Task: estimate the G0W0 from r²SCAN result for monoclinic S2 Se1 Zn3 (Cc) (start: r²SCAN).
Answer: lowest direct r2SCAN+G0W0 bandgap 3.37 eV and r2SCAN-based G0W0 direct–fundamental gap difference 0.00 eV

Task: estimate the the study of a defect (r²SCAN, against HSE06's band edges) result for mercury at the gallium position in rhombohedral Al1 Ga1 Sb2 (R3m).
Answer: mid-gap defect formation energy in the most favourable chemical-potential limit 0.43 eV and mid-gap defect formation energy minimised over sites and allowed chemical potentials 0.43 eV

Q: What does r²SCAN give for a neutral oxygen-site vacancy in triclinic cadmium pyroborate (P-1) (O-rich chemical potentials)?
A: The formation energy E_f is 5.1 eV.

Task: estimate the HSE result for YCrOSe2 (C2/m).
Answer: calculated energy gap 0.4 eV

Q: What does G0W0 with spin-orbit coupling give for double perovskite barium magnesium tungstate (Fm-3m)?
A: The calculated energy gap is 4.8 eV.

Task: estimate the r²SCAN result for ZnO2 (Pa-3).
Answer: ρ 5.59 g/cm³, energy relative to competing phases 213 meV per atom and cohesion energy 3.27 eV/atom
Measurements on it find a density of 5.5 g/cm³ (298 K).

Q: What does r²SCAN give for rhombohedral As1 Ga1 In1 P1 (R3m)?
A: The modulus of rigidity is 39 GPa and the tensile modulus is 99 GPa.

Task: estimate the r²SCAN result for monoclinic N1 Ti3 V1 (P2/m).
Answer: maximum local magnetic moment 1.63 μ_B, magnetization 0.26 T, abs(P(E_F)) 14 % and energetic preference for ferromagnetism over the lowest-lying alternative ordering 19 meV per magnetic atom